First-principles data

Within DFT (r2SCAN), Nb₇C₂ in I4/mmm is found to have a formation energy of -0.29 eV per atom.

Within r2SCAN+rVV10, Zn2Al2PN5 in Cmc21 is found to have a formation energy of -1.01 eV per atom.

Within r2SCAN+rVV10, Ag₂S₂O₅ in C2 is found to have a formation energy of -0.96 eV per atom.

InCu₂LaO₅ in I4/mcm was studied in DFT (r2SCAN), where its formation energy equals -1.76 eV per atom.

Within DFT (r2SCAN), Ba₃P₂F₄ in C222₁ is found to have a formation energy of -3.10 eV per atom.

Within r2SCAN+rVV10, Hf₃P₂S₃ in R3̄m is found to have a formation energy of -1.32 eV per atom.

Within DFT (r2SCAN), ordered Sn₀.₁₂₅Ge₀.₈₇₅P₂ in P2/m is found to have a formation energy of 0.00 eV per atom.

ScSbSe₂ in C2/m was studied in r2SCAN+rVV10, where its formation energy equals -1.25 eV per atom.

Within DFT (r2SCAN), Ti₂MgCN₂ in P3̄m1 is found to have a formation energy of -1.35 eV per atom.

Ga₂Ni₂Cr in P2/m was studied in DFT (r2SCAN), where its formation energy equals -0.28 eV per atom.

Within DFT (r2SCAN), Sn₆IrRu in P1̄ is found to have a formation energy of -0.14 eV per atom.

Mn4Co4Ni in P-3m1 was studied in DFT (r2SCAN), where its formation energy equals 0.02 eV per atom.

Within DFT (r2SCAN), Ga₂MgGeN₄ in R3m is found to have a formation energy of -0.54 eV per atom.

Within r2SCAN+rVV10, ScBiO₂ in R3̄m is found to have a formation energy of -2.39 eV per atom.

RuCoSr₆Si in P1̄ was studied in DFT (r2SCAN), where its formation energy equals -0.04 eV per atom.

Within r2SCAN+rVV10, Al₂O₅C in Pca2₁ is found to have a formation energy of -2.63 eV per atom.